Calculated properties

bare Co(0001), surface Co atom (bonded to H and 9 Co; level with the adsorbate-free surface's top heavy atom; one of 3 alike) beside reacted HI (split into I (on Co) and H (on Co)), coverage 1.19 per nm²
functional: r²SCAN on r²SCAN+rVV10 geometries
remark: other products may be lower
Bader charge of Co (ground state): 0.07 e
Bader charge of Co (with the core hole, counting its charge): -0.05 e
local spin moment of Co (ground state): 1.81 μB
local spin moment of Co (with the core hole): 0.47 μB

bare CoSi2(111), ending in a Si-Co-Si trilayer, surface Co atom (bonded to 7 Si, and to W of the adsorbate; 0.3 Å below the adsorbate-free surface's top heavy atom) beside reacted WCl6 (split into Cl5W (on Co and Si) and Cl (on Si)), coverage 0.91 per nm²
functional: r²SCAN on r²SCAN+rVV10 geometries
remark: other products may be lower
Bader charge of Co (ground state): -1.10 e
Bader charge of Co (with the core hole, counting its charge): -0.82 e

ZrC (Fm-3m), Co migration by the vacancy mechanism, on C's site, paired with a vacancy of C
functional: r2SCAN
Bader charge of Co (at the transition state): -0.99 e
magnetic moment of Co (at the transition state): 0.11 μB
relaxation volume (at the transition state): 16.0 Å³
shortest Co-C distance (at the transition state): 1.86 Å
shortest Co-Zr distance (at the transition state): 2.38 Å